formula; space group; case; functional; remark; result
a-InGaZnO4; -; random atom, in the absence of defects; r²SCAN ΔSCF; "not checked against measurements; a learned potential made the glass"; "core-level Ga 2p binding-energy shift (relative to its element's mean in the defect-free film, mean over 16 sites) 0.06 eV; core-level Ga 2p binding-energy shift (relative to its element's mean in the defect-free film, lowest of 16 sites) -0.27 eV; core-level Ga 2p binding-energy shift (relative to its element's mean in the defect-free film, highest of 16 sites) 0.65 eV; scatter (1σ) of the core-level Ga 2p binding-energy shift (over 16 sites) 0.25 eV; core-level Ga 2p binding-energy shift (relative to its element's mean in the defect-free film, mean over the 8 sites where it's bonded to 4 O) 0.08 eV; core-level Ga 2p binding-energy shift (relative to its element's mean in the defect-free film, mean over the 7 sites where it's bonded to 5 O) 0.02 eV"
amorphous Ta2O5 surface with an OH density of 4.7 nm⁻²; -; "reaction O-H* + MoCl5 → O-MoCl4* + HCl at a full inhibitor layer of acetylacetone (enol) (bound by Hacac + OH* → C5H7O2* + H2O; 3.1 per nm²), 1.27 nm² supercell"; rev-vdW-DF2//r²SCAN+rVV10; "not checked against measurements; one patch of a glass that a learned potential made; the slab has a lower form"; "transition-state energy (relative to the separated reactants) 0.32 eV; activation barrier (from the adsorbed state) 1.18 eV; shift of the transition-state energy by the inhibitor (inhibited less uninhibited surface, each at its best site) 2.26 eV; reaction energy (from the separated reactants to the adsorbed products) -1.06 eV; reaction energy (from the separated reactants to the separated products) -0.57 eV"
reactant complex of the gas-phase reaction HfCp2Cl2 + SiF(OH)(OSiH3)2 → Hf(OSiF(OSiH3)2)Cp2Cl + HCl; -; "singlet; second reactant: a molecular model of a silanol beside a fluoride; surface modeled: silica"; ωB97X-D3(BJ); -; "H-Cl distance (bond that the reaction forms) 2.24 Å; H-Cl Mayer bond order (bond that the reaction forms) 0.09"
I* + NH3* → HI* + NH2* on Si-terminated NiSi2(111); -; -; r²SCAN+rVV10//rev-vdW-DF2; "the same calculation in rev-vdW-DF2 missed its lab check; a lower minimum lies just before the saddle"; activation barrier from the separately adsorbed reactants 1.28 eV
polar orthorhombic (Pca21) ZrO2 with Ti on 6.25% of the cation sites; -; clamped to the polar phase's (111) plane at 0% biaxial strain, in its own lowest orientation, one quasi-random Zr30Ti2O64 cell; DFT-r2SCAN; not checked against measurements; energy relative to the polar Pca21 film 0.0 meV per formula unit
O⁺ fragment ion production via e⁻ + ZrOI2 → ZrI2 + O⁺ + 2e⁻ in the gas phase; -; -; PBE0-D3(BJ)//ωB97X-D3(BJ); not checked against measurements; thermochemical threshold energy at 0 K 21.24 eV
Al(SiH3)2(g) dissociating to Al(SiH3)(g) and SiH3(g); -; -; r²SCAN-D4//ωB97X-D3(BJ); not checked against measurements; bond dissociation energy at 0 K 1.87 eV
dissociation of SiCl2F* into SiClF* and Cl* on Si-terminated hexagonal MoSi2(10-11); -; -; harmonic transition-state theory on optB88-vdW//rev-vdW-DF2; "the same calculation in rev-vdW-DF2 missed its lab check on barriers; the saddle has no imaginary mode on a rigid slab"; "log10 of the forward rate constant in s⁻¹ (200 °C) 11.2; log10 of the forward rate constant in s⁻¹ (300 °C) 11.4; log10 of the forward rate constant in s⁻¹ (400 °C) 11.6; log10 of the backward rate constant in s⁻¹ (300 °C, per site at unit coverages) 6.0"
free pair of neutral molybdenum and iridium atoms; -; putative electronic ground state; scalar-relativistic r²SCAN; -; "highest occupied orbital energy (1.4 Å apart) -3.76 eV; highest occupied orbital energy (1.5 Å apart) -3.83 eV; highest occupied orbital energy (1.6 Å apart) -3.93 eV; highest occupied orbital energy (1.8 Å apart) -4.13 eV; highest occupied orbital energy (2 Å apart) -4.30 eV"
Ge–Sn oxidation by HO2⁻(aq) in GeSn modeled as the GeH2(OH)-SnH3 cluster; -; concerted oxidation with 3 additional explicit waters, etchant concentration 1 mol L⁻¹; r²SCAN-D4/SMD//B3LYP-D4; this method missed its lab check; "Gibbs energy of the reactant complex relative to the separated reactants (25 °C) 5.7 kJ/mol; Gibbs energy of the transition state relative to the separated reactants (Ge-O forms, Sn-O forms, Ge-Sn breaks, O-O breaks and H transfer, 25 °C) 26.4 kJ/mol; Gibbs energy of the product complex relative to the separated reactants (25 °C) -339.9 kJ/mol"
amorphous fluorinated silicon oxide (SiOF) with 7 at.% fluorine (simulation cell Si36F8O68); -; reaction Si-F + HBr → Si-Br + HF of one molecule with one Si-F bond, for a single site chosen for its low-energy product, bond length 1.58 Å, the Si under attack bound to 1 F and 3 O and the departing F to 1 Si; transition-state theory on r²SCAN+rVV10; "not checked against measurements; the glass is a bond-switching model; may be several orders of magnitude too high; no tunnelling or back reaction"; "log10 of the rate constant in s⁻¹ (once the molecule is beside the bond, 25 °C) -19.5; log10 of the rate per bond in s⁻¹ (in equilibrium with the gas at 1 bar, 25 °C) -19.9"
diamond cubic Si; Fd-3m; interstitial arsenic atom, minimum-energy configuration at every charge state; DD-r²SCAN; -; "relaxation volume (charge -1, Fermi level at the valence band top) 18.4 Å³; relaxation volume (charge -1, Fermi level at the conduction band bottom) 21.1 Å³; slope of the formation energy with tensile biaxial strain in the (001) plane (charge -1, Fermi level at the valence band top) -144 meV/%; slope of the formation energy with tensile strain under uniaxial stress along [110] (charge -1, Fermi level at the valence band top, minimum over orientations) -142 meV/%; slope of the formation energy with tensile strain under uniaxial stress along [110] (charge -1, Fermi level at the valence band top, maximum over orientations) 8 meV/%"
a-InGaZnO (In:Ga:Zn = 1:2:1); -; "Ga atom (bonded to 5 O; 3.52 Å from the defect) at interstitial H (charge +1; as a hydroxyl; nearest metals Ga at 2.5 Å, Ga at 2.5 Å, In at 2.6 Å, Ga at 2.9 Å and Ga at 3.3 Å)"; LAK on r²SCAN geometries; "such values missed their lab check; a learned potential made the glass; the sign means little, as η is near 1"; quadrupole coupling C_Q of ⁷¹Ga -9.9 MHz
Ir(111) with its terrace covered by 3.9 O per nm²; -; etch step *IrO2 + *O → IrO3(g) (the Ir is an adatom, and takes O from the terrace), 1.02 nm² surface cell; r²SCAN+rVV10; "not checked against measurements; a higher saddle may lie on the way; its electronic state is in doubt"; "activation barrier 1.11 eV; reverse barrier (from the adsorbed products) 0.18 eV"
SiHCl3 adsorbed on fluorinated wurtzite ZnO(10-10), with 11.9 F per nm²; -; coverage 0.75 per nm², reacted: split into SiHCl2 (on O) and Cl (on Zn), 1 Si-Cl bond opened; rev-vdW-DF2//r²SCAN+rVV10; "not checked against measurements; the surface is metastable, as it has a lower form; other products may be lower"; reactive adsorption energy from the gas (negative if exothermic) -1.40 eV
interstitial oxygen at the coincidence interface joining the (110) face of tetragonal WSi2 to the tantalum-terminated (0001) face of TaN in the WC structure; -; one solute per 0.71 nm² of interface, lattice-matched at 4:9 surface cells with a 0.2° twist, mismatch strain of 3.1% and 2.3% taken up by TaN; DFT-PBEsol; "the same calculation in r2SCAN missed its lab check; an idealized interface, with no sites tried inside the TaN; the conductor would break within itself first"; Rice-Wang change in the work of separation per solute atom (negative if embrittling) (solute on the WSi2 fracture surface) -0.53 eV
Mo(OH)⁻ + O dissociation channel of electron attachment to an isolated MoO(OH) molecule; -; -; CCSD(T)//ωB97X-D3(BJ); "not checked against measurements; some of this molecule's thresholds have a large triples correction"; thermochemical threshold energy at 0 K 5.98 eV
hydroxylated monoclinic ZrO2(-111) with 4.5 bridging OH nm⁻²; -; reaction SiMe3(NMe2) → SiMe3* + NMe2* (SiMe3(NMe2) = (dimethylamino)trimethylsilane), in-plane cell area 1.33 nm², pressure of the gas 10 Pa; transition-state theory on rev-vdW-DF2//r²SCAN+rVV10; "this method missed its lab check on sticking probabilities; includes a rearrangement of the surface; the saddle may be that of another motion; with estimated vibrations"; log10 of the rate constant of the reaction from the adsorbed state in s⁻¹ (250 °C) -0.8
gas-phase reaction SiHMe(OEt)2 + NH3 → SiHMe(NH2)(OEt) + EtOH; -; -; ωB97M-V//PBE0-D3(BJ); not checked against measurements; "reaction enthalpy at 298 K 48.0 kJ/mol; Gibbs energy of reaction at 298 K and 1 bar 40 kJ/mol; Gibbs energy of reaction at 500 K and 1 bar 32 kJ/mol; Gibbs energy of reaction at 700 K and 1 bar 24 kJ/mol"
fully oxygen-covered TiN(111), with the O adatoms extending the N sublattice and a third of them carrying H; -; "C atom (in C4H8O; bonded to 2 H and 2 C; one of 2 alike) of reacted butanal (turned into C4H9O2 (with OH from the slab, on Ti)), at a coverage of 1.08/nm²"; r²SCAN+rVV10; "an idealized termination; other products may be lower"; "bond length C-H 1.09 Å; shortest bond length C-C 1.52 Å; longest bond length C-C 1.53 Å; height above the adsorbate-free surface's top heavy atom 2.7 Å"
the aqueous cleavage of the Si-C bond of Si(OH)F2-CH3 (a cluster model of a low-k organosilicate) by HF2⁻; -; 3 further explicit waters, etchant at 1 mol/L, associative path; DLPNO-CCSD(T)/CBS//B3LYP-D4 plus ωB97M-V/SMD solvation; this method missed its lab check; "Gibbs energy of the reactant complex relative to the separated reactants (25 °C) 25.1 kJ/mol; Gibbs energy of the first transition state relative to the separated reactants (Si-F forms, 25 °C) 33.3 kJ/mol; Gibbs energy of the first intermediate relative to the separated reactants (adduct, 25 °C) 16.8 kJ/mol; Gibbs energy of the second transition state relative to the separated reactants (Si-F forms and H transfer, 25 °C) 80.1 kJ/mol; Gibbs energy of the second intermediate relative to the separated reactants (adduct, 25 °C) 78.2 kJ/mol; Gibbs energy of the third transition state relative to the separated reactants (3 H transfers, 25 °C) 88.5 kJ/mol"
surface-bound CH3 on the mixed Al/Rh-terminated (110) plane of RhAl; -; surface cell area 1.01 nm²; r²SCAN+rVV10//rev-vdW-DF2; not checked against measurements; "mean adsorption energy per adsorbate (negative if bound) (9.9 per nm²) -1.52 eV; mean adsorption energy per adsorbate (negative if bound) (10.9 per nm²) -1.35 eV"
interstitial H in amorphous In-Ga-Zn oxide (In:Ga:Zn = 1:1:2); -; mean over sites, Fermi level at the conduction band minimum, against ½H2; HSE06 (relaxed in HSE06); "a learned potential made the glass; not checked against measurements"; "formation energy (charge +1) -0.69 eV; formation energy (charge -1, counting only the hydride at -1) 0.96 eV"
pristine α-Al2O3(0001); -; "N atom (in C6H16NSi; bonded to 2 C and Si, and to Al of the surface) of reacted SiH3(NiPr2) (split into C6H16NSi (on Al and O) and H (on Al)), at a coverage of 0.73/nm²"; PBEsol ΔSCF on r²SCAN+rVV10 geometries; "its lab check passed, but had no case like this; other products may be lower"; core-level N 1s binding energy (from the vacuum level of the adsorbate-free surface, calibrated to one measured line) 404.68 eV